First-principles data

r²SCAN+rVV10 predicts that an Y3AsS2(10-10) slab (space group P-3m1) (13.6 Å film) has a specific surface energy of 1.4 J/m². SevenNet-l3i5 (machine-learned potential) gives the (100) surface of LaCoAl (space group P21/c) (9.4 Å film) a specific surface energy of 0.8 J/m². HSE06 predicts that an Y5CS5(100) slab (space group C2/m) (5.7 Å film) (remark: doubtful: it includes the strain energy of another functional's geometry) has a specific surface energy of 1.4 J/m². HSE06 predicts that a (11-20) slab of CdHgZn3Te5 (cadmium mercury zinc telluride) (space group R3m) (6.6 Å film) has a specific surface energy of 0.2 J/m².